Calculations on EuTa2WS6 in No. 174 with DFT (r2SCAN) yield a calculated density of 7.06 g/cm3, a formation energy ΔEcp relative to the most competing phases of -7 meV atom⁻¹ and an E_coh per atom of 5.79 eV/atom.
Calculations on Ga2SnSe3 in No. 156 with r2SCAN+rVV10 yield a calculated density of 5.07 g/cm3, a formation energy ΔEcp relative to the most competing phases of 45 meV atom⁻¹ and an E_coh per atom of 3.50 eV/atom.
With r2SCAN+rVV10, we obtain for HfTi2B6 in C2/m a calculated density of 6.97 g/cm3, a formation energy ΔEcp relative to the most competing phases of 25 meV atom⁻¹, an E_coh per atom of 7.13 eV/atom and a density of states at the Fermi level of 0.12 per eV per atom.
With DFT (r2SCAN), we obtain for Be4B6O12S in No. 217 a calculated density of 2.94 g/cm3, a formation energy ΔEcp relative to the most competing phases of -47 meV atom⁻¹ and an E_coh per atom of 6.51 eV/atom.
Calculations on LaP5O14 in Pmna with DFT (r2SCAN) yield a calculated density of 3.21 g/cm3, a formation energy ΔEcp relative to the most competing phases of -30 meV atom⁻¹ and an E_coh per atom of 5.58 eV/atom.
With r2SCAN+rVV10, we obtain for trifluorosulfonium tetrafluoroborate in No. 196 a calculated density of 1.65 g/cm3, a formation energy ΔEcp relative to the most competing phases of 56 meV atom⁻¹ and an E_coh per atom of 4.02 eV/atom.
Calculations on ZrW2N4 in No. 58 with DFT (r2SCAN) yield a calculated density of 10.70 g/cm3, a formation energy ΔEcp relative to the most competing phases of -107 meV atom⁻¹, an E_coh per atom of 6.89 eV/atom and a density of states at the Fermi level of 0.04 per eV per atom.
With DFT (r2SCAN), we obtain for CaCo2O4 in No. 63 a calculated density of 5.58 g/cm3, a formation energy ΔEcp relative to the most competing phases of 152 meV atom⁻¹ and an E_coh per atom of 5.04 eV/atom.
With DFT-PBEsol, we obtain for Ca5Sm2Rh in P21/m a calculated density of 3.48 g/cm3 and a density of states at the Fermi level of 1.27 per eV per atom.
With DFT (r2SCAN), we obtain for BaHfSe3 in No. 61 a calculated density of 6.33 g/cm3, a formation energy ΔEcp relative to the most competing phases of 27 meV atom⁻¹ and an E_coh per atom of 5.10 eV/atom.
Calculations on Cs2Sb in No. 62 with r2SCAN+rVV10 yield a calculated density of 4.54 g/cm3 and an E_coh per atom of 2.07 eV/atom.
Calculations on Hf2TiIr3Bi2Sb in No. 119 with DFT (r2SCAN) yield a calculated density of 13.31 g/cm3, a formation energy ΔEcp relative to the most competing phases of 33 meV atom⁻¹ and an E_coh per atom of 5.87 eV/atom.
Calculations on Pt2TeSe in No. 160 with DFT (r2SCAN) yield a calculated density of 11.33 g/cm3, a formation energy ΔEcp relative to the most competing phases of 48 meV atom⁻¹, an E_coh per atom of 4.38 eV/atom and a density of states at the Fermi level of 0.48 per eV per atom.
Calculations on AlIr5V6O24 in No. 44 with r2SCAN+U yield a calculated density of 6.41 g/cm3 and a formation energy ΔEcp relative to the most competing phases of 63 meV atom⁻¹.
Calculations on Ga6W8Mo3Te5Se6S17 in No. 143 with r2SCAN+rVV10 yield a calculated density of 6.58 g/cm3, a formation energy ΔEcp relative to the most competing phases of 43 meV atom⁻¹ and an E_coh per atom of 4.81 eV/atom.
With DFT (r2SCAN), we obtain for Sc2HfAu3 in Cmmm (no spin) a calculated density of 12.24 g/cm3, an E_coh per atom of 4.82 eV/atom and a density of states at the Fermi level of 0.777 per eV per atom.